Calculated properties

formula; space group; system; functional; remark; result; experiment
MnCo3Ge2; P-3m1; -; DFT-r2SCAN; -; "density 8.91 g/cm³; energy above competing phases 30 meV/atom; cohesive energy 4.38 eV/atom; states at Fermi level 0.28 per eV per atom"; -
FeInSn; Fddd; -; DFT-r2SCAN; -; "largest atomic moment 2.63 μB; magnetisation 0.47 T; size of the spin polarisation at Fermi level 3 %; lead of parallel spins over the best other order 19 meV per magnetic atom"; -
monoclinic CaO6Sr5; No. 12; -; DFT-r2SCAN; -; magnetic moment 0.00 μB/atom; -
triclinic Mn7O24P6; No. 2; -; r2SCAN+U; -; "density 3.69 g/cm³; energy above competing phases 5 meV/atom"; -
orthorhombic Se4Zr3 (110); No. 65; -; DFT-r2SCAN; perhaps lowered by a distortion; surface energy 0.59 J/m2; -
rhombohedral MnO6Ti2Zn (10-14); No. 146; -; DFT-r2SCAN; -; surface energy 0.96 J/m2; -
rock-salt magnesium monoxide; -; -; r2SCANh; -; "computed least direct gap 6.64 eV; density 3.63 g/cm³; energy above competing phases -1589 meV/atom"; "band gap = 7.67 eV (ground-state structure, not zinc-blende; at Γ), density = 3.58 g/cm³ (magnesia)"
monoclinic potassium pyrosulphate (K2S2O7); No. 15; (001)-oriented surface; DFT-r2SCAN; -; surface energy 0.25 J/m2; -
hexagonal B5Cu3Pt9; No. 189; -; DFT-r2SCAN; -; formation energy -0.25 eV/atom; -
orthorhombic strontium hexafluorozirconate (SrZrF6); No. 67; (201)-oriented surface; DFT-r2SCAN; -; surface energy 0.46 J/m2; -
trigonal GdMg5Sb4 (10-13); No. 164; -; DFT-r2SCAN; -; surface energy 0.52 J/m2; -
orthorhombic AlAu2Zr; No. 59; -; DFT-r2SCAN; -; magnetic moment 0.00 μB/atom; -